formula  case  theory  remark  result
underdense amorphous InGaZnO₄ of density 4.75 g/cm³  O atom (bonded to 1 In and 2 Ga; 3.97 Å from the defect) at interstitial H (charge -1; as a hydroxyl; nearest metals Zn at 2.6 Å, In at 2.8 Å, In at 2.8 Å, Zn at 2.9 Å and Zn at 3.1 Å)  DFT (r2SCAN)  not checked against measurements; a learned potential made the glass; it may ionize in a larger cell; metals trap two of the electrons, and in HSE06 such forms are almost never as stable as charge +1; without the cell's charged background, about 0.2 eV higher per unit of positive charge; with the core hole its sign may differ  initial-state O 1s binding energy relative to the average for oxygen in the defect-free film 0.16 eV; initial-state contribution to the O 1s binding energy shift, referenced to the same atom with no defect present -0.05 eV
IrF4 adsorbed on Si-terminated IrSi(011) (axes b < a < c)  -  detailed balance with unit sticking on optB88-vdW//rev-vdW-DF2  the same calculation in rev-vdW-DF2 missed its lab check on binding energies; some starts fell apart, so it may be short-lived  log10 of the desorption rate constant in s⁻¹ at 200 °C -31.3; log10 of the desorption rate constant in s⁻¹ at 300 °C -22.9; log10 of the desorption rate constant in s⁻¹ at 400 °C -17.0
(2×2)-O/Ru(0001) (0.25 ML, hcp hollow)  N atom (bonded to 2 C and Zr; one of 2 alike) of intact adsorbed ZrCp(NMe2)3, at a coverage of 0.99/nm²  r²SCAN ΔSCF on r²SCAN+rVV10 geometries  not checked against measurements; the hole is probably overscreened in this small cell  ΔBE(N 1s) vs. N bonded to 2 C and Zr in CpZr(NMe2)3(g), after adding the work function Φ of the adsorbate-free surface 0.25 eV; final-state (screening) part of the N 1s shift (relative to N bonded to 2 C and Zr in gaseous ZrCp(NMe2)3, after adding the adsorbate-free surface's work function) -1.49 eV
adsorbed AlCl₃ on alpha-cristobalite SiO₂(101), 4.9 single SiOH/nm²  molecularly adsorbed at 0.61 per nm²  r²SCAN+rVV10  -  energy cost of deforming the surface to its adsorbed geometry 0.46 eV; E_def(adsorbate) 0.42 eV; adsorbate-surface interaction energy relative to the deformed fragments -2.60 eV; nonlocal correlation contribution to the adsorption energy (dispersion) -0.24 eV; ΔZPE of adsorption 0.03 eV; highest harmonic vibrational frequency of the adsorbate 574 1/cm
Cl/Si(001)-(2×1) with ε∥ = −1.5%  reaction H2(g) + Cl* → H* + HCl(g) (exchange with a surface group; the two bonds swap partners) at a surface Si atom, periodic surface cell, 2.29 nm²  r²SCAN+rVV10  -  TS distance between the H and Si atoms that become bonded 1.69 Å; TS distance between the H and Cl atoms that become bonded 1.73 Å; TS bond length of the H–H bond that is cleaved 0.90 Å; d(Si–Cl) at the TS (bond cleaved) 2.64 Å; minimum possible magnitude of the imaginary frequency at the saddle point 668 1/cm
the reaction Rh(CH3C(O)CC(CH3)O)* → Rh* + CH3C(O)CC(CH3)O* on Al/Rh-terminated RhAl(110)  -  r²SCAN+rVV10//rev-vdW-DF2  this method puts whole depositions too far uphill  reaction energy E_rxn, non-interacting separate adsorbates 0.07 eV
fluorinated monoclinic HfO₂(1̄11) at a coverage of 18.3 F nm⁻²  one impact of a neutral 25 eV Ar atom, incident along the normal, on a line that passes 1.14 Å from F 1.0 Å above the top and 1.30 Å from Hf 0.5 Å below the top, slab at 0 K  r²SCAN molecular dynamics  one trajectory, not a mean  kinetic energy of all atoms neither sputtered nor reflected at the end of the run (248 fs) 8.32 eV; potential energy change at the end of the simulation (248 fs) 9.14 eV; E_diss (damping into the surrounding solid, end of the 248 fs run) 4.94 eV
reaction SiN(CH3)2* → N(CH3)2* + Si* on Ru/Si-terminated CsCl-type RuSi(110)  -  RPBE//rev-vdW-DF2  not checked against measurements  reaction energy E_rxn, non-interacting separate adsorbates 1.55 eV
amorphous Al2O3 with 7.2 OH per nm²  C atom (bonded to 2 H and 2 C; C-C 1.48 to 1.52 Å) of intact adsorbed butanal, coverage 0.90 per nm²  r²SCAN ΔSCF on r²SCAN+rVV10 geometries  not checked against measurements; one small patch, and a learned potential made the glass; the surface is metastable, as it has a lower form; less sure, as electrons probably drifted into a level that the hole pulls down  core-level C 1s binding-energy shift (relative to C bonded to 2 H and 2 C in gaseous butanal, 1.50 and 1.52 Å from its heavy neighbours) 0.17 eV; final-state (screening) part of the C 1s shift (relative to C bonded to 2 H and 2 C in gaseous butanal, 1.50 and 1.52 Å from its heavy neighbours) -0.85 eV
ZnCl2 adsorbed on Cu(111)  -  r²SCAN+rVV10//rev-vdW-DF2  the same calculation in rev-vdW-DF2 missed its lab check on binding energies; some starts fell apart, so it may be short-lived  adsorption Gibbs free energy ΔG_ads(T, p) at T = 200 °C and p = 10 Pa, harmonic approximation -0.57 eV; adsorption Gibbs free energy ΔG_ads(T, p) at T = 300 °C and p = 10 Pa, harmonic approximation -0.35 eV; adsorption Gibbs free energy ΔG_ads(T, p) at T = 400 °C and p = 10 Pa, harmonic approximation -0.13 eV
polar orthorhombic (Pca21) Hf0.5Zr0.5O2 with Ba on 6.25% of the cation sites and compensating vacancies on 3.12% of the O sites  (001) film at -2% biaxial strain, one quasi-random Hf15Zr15Ba2O62 cell  DFT (LDA)  not checked against measurements  unit-cell parameter a 5.136 Å; b lattice parameter 4.892 Å; c-axis lattice parameter 5.142 Å
beta-Si₃N₄  Au substitutional on Si, lowest-energy structure taken separately for each charge  hybrid DFT (HSE06)  the spin is unsure; not checked against measurements  relaxation volume of the defect with charge -1, electron chemical potential at the VBM 10.6 Å³; relaxation volume of the defect with charge -1, electron chemical potential at the CBM 8.4 Å³; gradient of formation energy against tensile biaxial strain, (001) plane, charge -1, p-type limit (E_F at VBM) -252 meV/%; lowest slope of formation energy vs. tensile strain among defect orientations, uniaxial stress along [100], charge -1, Fermi level at the valence band maximum -163 meV/%; max ∂E_form/∂ε for [100] uniaxial stress, tension positive, maximum taken over orientations, charge state q = -1, ε_F = VBM 6 meV/%
Mo(110), with half a layer of O in threefold hollows (2×1)  surface O atom (bonded to 3 Mo, and to Si of the adsorbate; 0.3 Å above the adsorbate-free surface's top heavy atom) beside the adsorbed product of the step SiMe3(NMe2) → SiMe3* + NMe2*, coverage 0.89 per nm²  r²SCAN+rVV10  the product may have lower forms  min. O-Mo bond distance 2.12 Å; O-Mo bond length (max) 2.31 Å; d(O–Si_ads) 1.71 Å
amorphous InGaZnO_x (In/Ga/Zn molar ratio 2/1/3)  Zn atom (bonded to 4 O and 1 H; to 5 O without the defect; 1.84 Å from the defect) at an O vacancy holding one H (charge +1; as H on metal; the missing O was bonded to 1 In and 2 Zn; nearest metals Zn at 2.0 Å, Zn at 2.2 Å, In at 2.5 Å, Zn at 3.0 Å and In at 3.1 Å)  LAK on r²SCAN geometries  such values missed their lab check; a learned potential made the glass; the sign means little, as η is near 1  ⁶⁷Zn quadrupole coupling constant (C_Q) 22.9 MHz